First-principles data

We ran ωB97M-V/SMD//B3LYP-D4 with no outer waters on [CrO₂(O₂)(OH)]- (solvent: water) (roughly trigonal bipyramidal, singlet, ligand bound by 2 O; ligand, in any protonation state: peroxide) and found that its lowest Wiberg bond order from Cr to the ligand's O is 0.61, its highest Wiberg bond order from Cr to the ligand's O is 0.70, its Wiberg bond index for Cr–O(oxido) is 1.69 and its WBI of the Cr–O(hydroxide) bond is 0.68.